PBEsol predicts that neutral interstitial tellurium in MgTe (magnesium telluride) (Cmc2<sub>1</sub>, No. 36) (+1.5% biaxial (10-10) strain, 32-atom supercell, Mg-rich conditions) (remark: doubtful: it includes the strain energy of another functional's geometry) has a defect formation energy of 2.55 eV. LDA gives copper on the nickel site in Co1 Ge1 Ni1 Si1 (Pmm2, No. 25) (12.5% Cu doping) (remark: doubtful: the average over energy may be far from the value at the Fermi level itself, and can even change the other way) a density of states within about 0.4 eV of the Fermi level of 0.575 states/eV per atom.